DFT results

harmonic phonons (r2SCAN+U, with PBEsol+U's Born charges) predicts that rock-salt NiO (element: O) has a 1D u_rms(O) at 0 K (r2SCAN+U) of 0.0524 Å and a 1D u_rms(O) at 298 K (r2SCAN+U) of 0.068 Å. harmonic phonons (r2SCAN+U, with PBEsol+U's Born charges) gives MgNi4O8 (#166) (element: O) a 1D u_rms(O) at 0 K (r2SCAN+U) of 0.0495 Å and a 1D u_rms(O) at 298 K (r2SCAN+U) of 0.069 Å.